DFT results

With PET-OMAD-S+D3(BJ) (machine-learned potential), we obtain for orthorhombic KY2CuS4 (Cmcm) (biaxial ε∥ = -0.5%, (001) plane) an energy relative to the unstrained cell of 0.396 meV/atom and a mean in-plane stress, positive in tension of -0.617 GPa.